First-principles data

With G0W0 from r2SCAN + r2SCAN relaxation energies, we obtain for interstitial Si in zinc-blende ZnS (space group F-43m) (remark: a lower state may be missing; the host's gap may be too narrow; not converged with the cell's size; not checked against measurements) a transition level ε(-/0) measured from the VBM of 3.18 eV.
Calculations on a vacancy of O in wurtzite BeO (space group P63mc) (net spin 0 μB at charge 0 and 1 μB at charge -1) with HISS (remark: one charge is never the lowest (negative U); this method missed its lab check) yield a transition level ε(-/0) measured from the VBM of 9.38 eV and a transition level ε(-/0) measured down from the CBM of 1.46 eV.
Calculations on a copper dopant on a gallium site paired with a nitrogen dopant on an arsenic site in GaAs (most stable configuration of each charge state) with HSE06 yield a transition level ε(2-/-) measured from the VBM of 0.46 eV, a pressure coefficient of the (-1/-2) transition level relative to the valence band maximum of 7 meV/GPa and a d(EC − ET)/dp, -1/-2 level of 111 meV/GPa.
Calculations on a palladium dopant on a magnesium site in MgO (M_tot = 1 μ_B at q = +1, M_tot = 2 μ_B at q = 0) with r²SCAN (remark: this method missed its lab check) yield a transition level ε(0/+) measured from the VBM of 1.61 eV and a transition level ε(0/+) measured down from the CBM of 4.08 eV.
With DD-r2SCAN, we obtain for an aluminum dopant on a gallium site paired with a vacant gallium site in InGaZnO4 (space group P2/m) (ordered cations, spin moment of 1 μB in the 0 charge state and 0 μB in the -1 charge state) (remark: one charge is never the lowest (negative U)) a transition level ε(-/0) measured from the VBM of 2.46 eV and a transition level ε(-/0) measured down from the CBM of 1.63 eV.
With DD-RSH-CAM, we obtain for a strontium dopant on a gallium site in alpha-Ga2O3 (space group R-3c) (remark: the carriers may be the host's own; a charge may not be stable; the host's gap may be too wide; this method missed its lab check) a transition level ε(+/3+) measured from the VBM of 1.58 eV and a transition level ε(+/3+) measured down from the CBM of 4.32 eV.
With DD-RSH-CAM, we obtain for a tantalum dopant on a magnesium site in MgZn3Se4 (space group P-43m) (ordered alloy) (remark: spin-orbit coupling matters here, and is left out; less sure for a partly filled d or f shell) a transition level ε(2+/3+) measured from the VBM of 0.79 eV, a transition level ε(2+/3+) measured down from the CBM of 2.59 eV, a transition level ε(+/2+) measured from the VBM of 1.30 eV, a transition level ε(+/2+) measured down from the CBM of 2.07 eV, a transition level ε(0/+) measured from the VBM of 3.03 eV and a transition level ε(0/+) measured down from the CBM of 0.34 eV.
With DD-RSH-CAM, we obtain for interstitial Si in Ga7AlAs8 (space group F-43m) (an ordered alloy) (remark: a charge may not be stable; a lower state may be missing; the guest may have taken a host atom's site; spin-orbit coupling matters here, and is left out; this method missed its lab check) a transition level ε(2+/4+) measured from the VBM of 0.03 eV and a transition level ε(2+/4+) measured down from the CBM of 1.68 eV.
With dielectric-dependent range-separated hybrid r2SCAN, we obtain for the P_Cl substitutional defect in freestanding single-layer β-ZrNCl (remark: such values missed their lab check) a transition level ε(+/2+) measured from the VBM of 0.96 eV, a transition level ε(+/2+) measured down from the CBM of 2.92 eV, a (+2/+1) charge transition level relative to the vacuum level of -7.01 eV, a transition level ε(0/+) measured from the VBM of 2.12 eV, a transition level ε(0/+) measured down from the CBM of 1.76 eV and a (+1/0) charge transition level relative to the vacuum level of -5.85 eV.
Calculations on a boron dopant on a carbon site paired with a vacant silicon site in 4H-SiC (hh configuration (C at an h site, Si at an h site), magnetic moment 0 μB in charge state +1 and 1 μB in charge state 0) with r²SCAN (remark: one charge is never the lowest (negative U); the same atoms are lower as another defect; the spin is unsure; it has rearranged away from the named sites; this method missed its lab check) yield a transition level ε(0/+) measured from the VBM of 1.82 eV and a transition level ε(0/+) measured down from the CBM of 0.78 eV.
Calculations on Fe on Ge's site in rutile GeO2 (space group P42/mnm) with r2SCAN with HSE06 band edges (remark: less sure for a partly filled d or f shell; the host's gap may be too narrow; this method missed its lab check) yield a transition level ε(0/+) measured from the VBM of 0.78 eV, a transition level ε(0/+) measured down from the CBM of 2.97 eV, a transition level ε(-/0) measured from the VBM of 2.17 eV and a transition level ε(-/0) measured down from the CBM of 1.59 eV.
Calculations on a fluorine dopant on an oxygen site paired with a titanium dopant on a hafnium site in monoclinic HfO2 (3-fold Hf-coordinated O site, mean distance 2.08 Å, total magnetic moment 0 μB for q = +1 and 1 μB for q = 0, metastable configuration for q = 0) with DD-r2SCAN yield a transition level ε(0/+) measured from the VBM of 3.65 eV and a transition level ε(0/+) measured down from the CBM of 2.93 eV.